Simulation summary

crystal	space group	case	method	result
rhombohedral RaAl$_2$Br$_6$	R3	-	PET-MAD-S 1.6+D3(BJ) (machine-learned potential)	atomic volume 35.4 Å³/atom
hexagonal SnGe	P6$_3$mc	-0.5% axial strain in the [0001] direction	GFN1-xTB (tight binding)	total energy per atom referenced to zero strain 0.180 meV/atom; uniaxial stress (tension positive) -0.457 GPa